Computed values

[DD-RSH-CAM] RbBa₂AgBr₆ (rubidium barium silver bromide) in R3: theoretical band gap = 6.5 eV
[PET-OMat-S (machine-learned potential)] Hg2Mg2Se3Te in P-4m2: volume = 30 Å³ per atom
[PBEsol] Ti3Pt2Si in P4/mmm: bulk modulus = 194 GPa
[r2SCAN] AgO₄Se in P1̄: lowest optical phonon at the zone centre (negative if imaginary) = 59.79 cm⁻¹